First-principles data

W2NbMoGe2Si6 [Pm] by GGA-PBEsol → DOS within ~0.4 eV of E<sub>F</sub> 0.235 states/eV per atom, ΔH<sub>mix</sub> relative to WMoGeSi<sub>3</sub> (Pm) and WNbGeSi<sub>3</sub> (Pm) 2.220 meV/atom
rock-salt hafnium carbide, zirconium substituting for hafnium, 1 in every 16 substituted by rev-vdW-DF2 → DOS within ~0.4 eV of E<sub>F</sub> 0.140 states/eV per atom
ZrTi2N3 [I4/mmm], Mn substituting for Ti, 1 in 10 by GGA-PBE → DOS within ~0.4 eV of E<sub>F</sub> 0.404 states/eV per atom, electron spin polarization in an energy window around E<sub>F</sub> -0.84 %, total spin moment m<sub>s</sub> of the cell 3.706 μB, largest local magnetic moment (spin contribution) 3.353 μB
Hf<sub>3</sub>AlN [Cmcm, orthorhombic], chlorine substituting for nitrogen, 1 in every 6 substituted by GGA-PBE → DOS within ~0.4 eV of E<sub>F</sub> 0.465 states/eV per atom
Ti2HfCN2 [P3m1] by revTPSS → DOS within ~0.4 eV of E<sub>F</sub> 0.353 states/eV per atom
InAlAsSb [R3m] by revTPSS → DOS within ~0.4 eV of E<sub>F</sub> 0.418 states/eV per atom
TaVSn<sub>2</sub>S<sub>8</sub>, atomically thin sheet by WC → DOS within ~0.4 eV of E<sub>F</sub> 0.338 states/eV per atom, electron spin polarization in an energy window around E<sub>F</sub> 50.36 %, largest local magnetic moment (spin contribution) 1.129 μB
AuCd3 [Pm-3m], Ga substituting for Au, 1 in 8 by GGA-PBEsol → DOS within ~0.4 eV of E<sub>F</sub> 0.279 states/eV per atom
titanium aluminum carbide 312 [P6<sub>3</sub>/mmc, hexagonal], molybdenum substituting for titanium (3-fold site), doped with 5.56% molybdenum by GGA-PBEsol (remark: doubtful: the average over energy may be far from the value at the Fermi level itself, and can even change the other way) → DOS within ~0.4 eV of E<sub>F</sub> 0.327 states/eV per atom
TaNbC [P3m1, trigonal], lead substituting for tantalum, doped with 25% lead by LAK → DOS within ~0.4 eV of E<sub>F</sub> 0.332 states/eV per atom
AuAg<sub>9</sub>In<sub>2</sub> [P4/mmm, tetragonal], aluminum substituting for indium, 1 in every 4 substituted by AM05 (remark: doubtful) → DOS within ~0.4 eV of E<sub>F</sub> 0.292 states/eV per atom
NbW2SnS8 [P-6m2], P substituting for S (site 2 of 4), 1 in 24 by r2SCAN+rVV10 → DOS within ~0.4 eV of E<sub>F</sub> 0.217 states/eV per atom
IrPd<sub>2</sub>NiGe<sub>2</sub> [P-4m2, tetragonal], neutral vacancy on the palladium sublattice, supercell of 24 atoms by GGA-PBE → DOS within ~0.4 eV of E<sub>F</sub> 0.434 states/eV per atom
FeCo<sub>2</sub>NiB<sub>2</sub> [Cm, monoclinic] by GGA-PBEsol → DOS within ~0.4 eV of E<sub>F</sub> 1.020 states/eV per atom, electron spin polarization in an energy window around E<sub>F</sub> -42.05 %, largest local magnetic moment (spin contribution) 1.811 μB
ordered Si<sub>0.5</sub>Ge<sub>0.25</sub>Sn<sub>0.25</sub> [R3m, rhombohedral], neutral antisite germanium on the tin sublattice, supercell of 52 atoms by GGA-PBE → DOS within ~0.4 eV of E<sub>F</sub> 0.093 states/eV per atom
Ti<sub>4</sub>NbN<sub>5</sub> [C2/m, monoclinic] by r²SCAN → DOS within ~0.4 eV of E<sub>F</sub> 0.427 states/eV per atom
hcp lanthanum [P6<sub>3</sub>/mmc, hexagonal] by r²SCAN → DOS within ~0.4 eV of E<sub>F</sub> 1.768 states/eV per atom, frequency of the highest optical mode at Γ in the computed cell 72.46 1/cm
ordered W<sub>0.6</sub>Mo<sub>0.4</sub>Si<sub>2</sub> [C2/m, monoclinic], neutral vacancy on the silicon sublattice (next to 1 Mo, 5 Si and 4 W), supercell of 30 atoms by GGA-PBEsol → DOS within ~0.4 eV of E<sub>F</sub> 0.341 states/eV per atom
B2 YZn [Pm-3m] by DFT-LDA → DOS within ~0.4 eV of E<sub>F</sub> 0.932 states/eV per atom
ordered Ga<sub>0.5</sub>Al<sub>0.5</sub> [C2/m, monoclinic] by r²SCAN → DOS within ~0.4 eV of E<sub>F</sub> 0.373 states/eV per atom
ordered Ta<sub>0.5</sub>Nb<sub>0.5</sub>Ru [P4/mmm, tetragonal] by GGA-PBE → DOS within ~0.4 eV of E<sub>F</sub> 0.837 states/eV per atom
TaPb<sub>2</sub>SiGe<sub>4</sub> [P-42m, tetragonal] by r²SCAN (remark: doubtful) → DOS within ~0.4 eV of E<sub>F</sub> 0.409 states/eV per atom
BaRuNiAs<sub>2</sub> [I-4m2, tetragonal] by r²SCAN → DOS within ~0.4 eV of E<sub>F</sub> 0.724 states/eV per atom
TiSnS3Te [P3m1], P substituting for S (site 3 of 3), under -0.5% of biaxial strain in the (0001) plane (on the ordered crystal's own axes), 8.33% P by PBE+D3(BJ) → DOS within ~0.4 eV of E<sub>F</sub> 0.296 states/eV per atom
ordered Ta<sub>0.5</sub>Nb<sub>0.5</sub>Co<sub>2</sub> [P-3m1, trigonal], zirconium substituting for tantalum, doped with 25% zirconium by GGA-PBE → DOS within ~0.4 eV of E<sub>F</sub> 1.460 states/eV per atom, electron spin polarization in an energy window around E<sub>F</sub> -10.53 %, total spin moment m<sub>s</sub> of the cell 8.453 μB, largest local magnetic moment (spin contribution) 0.898 μB
ordered Ta<sub>2</sub>Mo<sub>0.5</sub>W<sub>0.5</sub>CN<sub>2</sub> [Cm, monoclinic] by GGA-PBEsol → DOS within ~0.4 eV of E<sub>F</sub> 0.178 states/eV per atom, ΔH<sub>mix</sub> relative to Ta<sub>2</sub>WCN<sub>2</sub> (Pm) and Ta<sub>2</sub>MoCN<sub>2</sub> (Pm) -1.227 meV/atom
GeSi<sub>3</sub>C<sub>3</sub>Sn [P3m1, trigonal] by GFN1-xTB (tight binding) → DOS within ~0.4 eV of E<sub>F</sub> 0.098 states/eV per atom
ordered PtS<sub>0.5</sub>Se<sub>1.5</sub> [P3m1, trigonal], antimony substituting for selenium (site 3 of 3), doped with 16.7% antimony by PBE+D3(BJ) → DOS within ~0.4 eV of E<sub>F</sub> 0.277 states/eV per atom
A15 niobium-germanium [Pm-3n, cubic] by DFT-LDA (remark: doubtful: the average over energy may be far from the value at the Fermi level itself, and can even change the other way) → DOS within ~0.4 eV of E<sub>F</sub> 1.037 states/eV per atom
TiPdGe [P31m, trigonal] by GGA-PBEsol → DOS within ~0.4 eV of E<sub>F</sub> 0.661 states/eV per atom
beta-BaZn<sub>2</sub>P<sub>2</sub>, gallium substituting for zinc, doped with 25% gallium by TPSS → DOS within ~0.4 eV of E<sub>F</sub> 0.232 states/eV per atom
ordered ZrW<sub>0.5</sub>Mo<sub>0.5</sub>S<sub>4</sub> [P3m1, trigonal], neutral vacancy on the sulfur sublattice (site 6 of 8), supercell of 36 atoms by GFN1-xTB (tight binding) (remark: doubtful: it relaxed to a cell whose proportions differ from the given one's by over 8%) → DOS within ~0.4 eV of E<sub>F</sub> 0.367 states/eV per atom